{"compound": "InGaZnO₄ (amorphous)", "system": "Ga atom (bonded to 4 O; 3.49 Å from the defect) at an O vacancy holding one H (charge -1; as H on metal; the missing O was bonded to 1 Ga and 2 Zn; nearest metals Ga at 1.8 Å, Zn at 2.1 Å, In at 2.5 Å, Zn at 3.0 Å and Zn at 3.4 Å)", "method": "r²SCAN", "remark": "not checked against measurements; a learned potential made the glass; metals trap two of the electrons, and in HSE06 such forms are almost never as stable as charge +1; includes a lasting rearrangement of the glass; without the cell's charged background, about 0.2 eV higher per unit of positive charge; with the core hole its sign may differ", "initial-state Ga 1s binding-energy shift (relative to its element's mean in the defect-free film) [eV]": 0.20, "initial-state Ga 1s binding-energy shift (relative to the same atom without the defect) [eV]": -0.05}